Simulation summary

beta-Ga2O3 (C2/m), Os on Ga's site, on the Ga site with 6 O neighbours at a mean 2.00 Å, net spin 2 μB at charge +1 and 1 μB at charge 0 / DD-r2SCAN + one-dimensional multiphonon theory with HSE06 coupling (remark: other routes probably dominate; such values missed their lab check badly, and real capture can be far faster) / σ_n(T = 300 K) for direct multiphonon capture of an electron at a defect of charge +1: 1.9e-19 cm²
beta-Si3N4, Ge-for-Si substitution complexed with an interstitial H atom, μ_tot(q = -2) = 1 μB, μ_tot(q = -3) = 0 μB, q = -3 in a metastable atomic configuration / DD-r2SCAN + one-dimensional multiphonon theory with HSE06 coupling (remark: it has rearranged away from the named sites; one charge is never the lowest (negative U); the pair isn't bound at some charges; the repulsion is overstated; depends on where the coupling is taken; such values missed their lab check badly, and real capture can be far faster) / σ_n(T = 300 K) for direct multiphonon capture of an electron at a defect of charge -2: 4e-21 cm²
monoclinic ZrO2 (P21/c), interstitial N, net spin 1 μB at charge -2 and 0 μB at charge -3 / r2SCAN + one-dimensional multiphonon theory with HSE06 coupling (remark: one charge is never the lowest (negative U); the carrier changes its orbital on the way; other routes probably dominate; such values missed their lab check badly, and real capture can be far faster) / σ_n(T = 300 K) for direct multiphonon capture of an electron at a defect of charge -2: 1.5e-21 cm²
hexagonal GaN, Mn-for-Ga substitution complexed with a N monovacancy, μ_tot(q = +1) = 4 μB, μ_tot(q = 0) = 5 μB, q = +1 in a metastable atomic configuration / r2SCAN + one-dimensional multiphonon theory with HSE06 coupling (remark: other routes probably dominate; such values missed their lab check badly, and real capture can be far faster) / σ_n(T = 300 K) for direct multiphonon capture of an electron at a defect of charge +1: 1.2e-18 cm²
wurtzite AlN, P-for-N substitution, μ_tot(q = +2) = 0 μB, μ_tot(q = +1) = 1 μB, q = +2 in a metastable atomic configuration / HSE06 + one-dimensional multiphonon theory (remark: a lower electronic state was found; one vibration describes it poorly; other routes probably dominate; such values missed their lab check badly, and real capture can be far faster) / σ_n(T = 300 K) for direct multiphonon capture of an electron at a defect of charge +2: 4.1e-22 cm² / σ_n(T = 150 K) for direct multiphonon capture of an electron at a defect of charge +2: 3.1e-22 cm² / σ_n(T = 450 K) for direct multiphonon capture of an electron at a defect of charge +2: 9.9e-22 cm² / electron capture coefficient C_n at 300 K by direct multiphonon capture, initial charge state +2: 8.7e-15 cm³/s / activation energy of the electron capture cross-section near 300 K, charge state +2: 0.04 eV
monoclinic HfO2, Si-for-Hf substitution complexed with an O monovacancy, 3-fold Hf-coordinated O site, mean distance 2.08 Å, total magnetic moment 1 μB for q = -1 and 0 μB for q = -2 / HSE06 + one-dimensional multiphonon theory (remark: such values missed their lab check badly, and real capture can be far faster) / σ_n(T = 300 K) for direct multiphonon capture of an electron at a defect of charge -1: 1.9e-17 cm² / σ_n(T = 150 K) for direct multiphonon capture of an electron at a defect of charge -1: 5e-18 cm² / σ_n(T = 450 K) for direct multiphonon capture of an electron at a defect of charge -1: 3.4e-17 cm² / electron capture coefficient C_n at 300 K by direct multiphonon capture, initial charge state -1: 1.8e-10 cm³/s / activation energy of the electron capture cross-section near 300 K, charge state -1: 0.04 eV